According to rev-vdW-DF2, the band of the twist of CH2 bonded to C and N (mixed with the umbrella of CH3 bonded to C; the higher in wavenumber of 2 such; one mode per cell) at the reacting site after the step O-H* + SiMe3(NEt2) → O-SiMe2(NEt2)* + CH4 on amorphous SiO2 slab bearing 4.1 OH per square nanometer of surface (slab model with a cell area of 1.5 nm²) (remark: such values missed their lab check in r2SCAN+rVV10; one small patch, and a learned potential made the glass; the product may have lower forms) has a harmonic frequency of 1336 cm⁻¹.